When a Si dangling bond (backed by three C) with added Cl near the interface of nitrided SiO2 on the polar faces of 4H-SiC (0.7 Å into the 4H-SiC from interface 1, the Si face, (0001), of 4H-SiC against nitrided SiO2) is calculated with HSE (remark: one site in one model; the site was built around H, so may be tight; a lower structure may be missing; not checked against measurements), the passivation reaction energy (negative if exothermic) exchanging atoms with Cl2 molecules (Fermi level at mid-gap of 4H-SiC) is -2.84 eV and the passivation reaction energy (negative if exothermic) from HCl, releasing 1/2 H2 (Fermi level at mid-gap of 4H-SiC) is -1.86 eV.

We ran HISS on a Si dangling bond (backed by three Si, a centre of the Pb family) with added Cl near the interface of Si$_{2}$N$_{2}$O on Si(001) (0.9 Å from interface 1 on the Si side) (remark: one site in one model; the site was built around H, so may be tight; a lower structure may be missing; not checked against measurements) and found that its passivation reaction energy (negative if exothermic) exchanging atoms with Cl2 molecules (Fermi level at mid-gap of Si) is -1.54 eV and its passivation reaction energy (negative if exothermic) from HCl, releasing 1/2 H2 (Fermi level at mid-gap of Si) is -0.52 eV.

When an In dangling bond (backed by two P and one O) with added Cl near the interface of Al2O3 on In-terminated InP(001) (0.3 Å into the InP from interface 2, the lower cation-terminated (001) face of InP against Al2O3) is calculated with HSE (remark: one site in one model; the defect moves or rebonds away from this site; the site was built around H, so may be tight; a lower structure may be missing; the passivant also bonds to other atoms; not checked against measurements), the passivation reaction energy (negative if exothermic) exchanging atoms with Cl2 molecules (Fermi level at mid-gap of InP) is -1.38 eV and the passivation reaction energy (negative if exothermic) from HCl, releasing 1/2 H2 (Fermi level at mid-gap of InP) is -0.40 eV.

When an O vacancy with added Cl near the interface of HfO2 on Si(001) (0.3 Å into the amorphous HfO2 from interface 1, the upper (001) face of Si against HfO2) is calculated with r²SCAN (remark: one site in one model; the defect moves or rebonds away from this site; a nearby site is lower; includes a wider rearrangement of the stack; not checked against measurements), the passivation reaction energy (negative if exothermic) exchanging atoms with Cl2 molecules (Fermi level at mid-gap of Si) is -3.01 eV and the passivation reaction energy (negative if exothermic) from HCl, releasing 1/2 H2 (Fermi level at mid-gap of Si) is -2.04 eV.